Computed values

rutile germanium dioxide (P4₂/mnm), Os atom occupying a Ge lattice site, charge +1, spin 3/2, about D2h symmetry, nucleus: Ge with 6 O at 1.87 to 1.95 Å, 3.48 Å from the atom with the most spin, mean of 4 alike by PBEsol on HSE06 geometries (remark: the ground state is unsure; not a gapped ground state in this method) => ⁷³Ge quadrupolar coupling constant 17.6 MHz, N↑ − N↓ in the atom's Voronoi cell 0.004 electrons